Calculated properties

formula; system; functional; remark; quadrupole coupling C_Q of ⁶⁷Zn [MHz]
low-density a-InGaZnO4 (ρ = 4.75 g/cm³); "Zn atom (bonded to 5 O; 3.71 Å from the defect) at an O vacancy (charge 0; the missing O was bonded to 1 In and 2 Ga; nearest metals In at 1.6 Å, Ga at 1.6 Å, Ga at 2.5 Å, Ga at 3.3 Å and Ga at 3.6 Å)"; LAK on r2SCAN geometries; "such values missed their lab check; a learned potential made the glass; includes a lasting rearrangement of the glass"; 25.5